Calculated properties

Q: What does r²SCAN+D3(BJ) give for the Re_Lu defect in fergusonite LuO4Ta [No. 15] (1 in 4)?
A: The total magnetic moment per cell is 2 μB and the maximum site-projected spin moment is 1.205 μB.

Task: estimate the DFT (PBEsol) result for the W_In defect in CuAu-ordered CuInS2 (1 in 8).
Answer: total magnetic moment per cell 1 μB and maximum site-projected spin moment 0.515 μB

Task: estimate the vdW-DF-C09 result for the Pb_Sc defect in AlGa2N4Sc [No. 6] (1 in 4).
Answer: total magnetic moment per cell 0.926 μB and maximum site-projected spin moment 0.204 μB

Task: estimate the GAM result for the As_Se defect in K2PbSSe [No. 2] (1 in 6).
Answer: total magnetic moment per cell 1 μB and maximum site-projected spin moment 0.233 μB

Task: estimate the DFT (PBEsol) result for the Al_Co defect (site 2 of 4) in Co3Cu [No. 187] (4.17% Al) (remark: doubtful: the k-mesh, or the interpolation on it, may be too coarse).
Answer: total magnetic moment per cell 34.95 μB

Q: What does rMS-RPBEl give for the Mn_Cu defect (site 2 of 4) in Cu3GaIn2Se6 [No. 5] (1 in 6) (remark: doubtful: the moment doesn't fit the electron count, so bands are partly filled on this k-mesh)?
A: The total magnetic moment per cell is 4.637 μB and the maximum site-projected spin moment is 4.278 μB.

Q: What does LDA+U give for the Ru_Ga defect in delafossite CuGaO2 [No. 166] (25% Ru)?
A: The total magnetic moment per cell is 1 μB and the maximum site-projected spin moment is 0.776 μB.

Task: estimate the BEEF-vdW result for the neutral Va_P defect (next to 3 Al and 1 In) in AlIn2P3 [No. 4] (24-atom cell) (remark: doubtful).
Answer: total magnetic moment per cell 0.439 μB and maximum site-projected spin moment 0.041 μB